Computed values

Formula	Symmetry	Case	Functional	Result
NbWS4	P-6m2	-	r2SCAN meta-GGA	least plasma energy over polarisations 1.09 eV; ratio of the second-greatest to the greatest of the three principal plasma energies 1; share of sunlight that a flat surface absorbs 69 %; transmittance of daylight through a film 10 nm thick 55 %; plasmonic quality −ε1/ε2 at 633 nm 0.00; reflectance at 633 nm 31 %
Ta₅VRe₄	P4/mmm, tetragonal	spin-orbit: if heavy	the bands' velocities (r2SCAN, with PBEsol's spin-orbit correction)	plasma energy in r2SCAN, with any correction for spin-orbit coupling 4.73 eV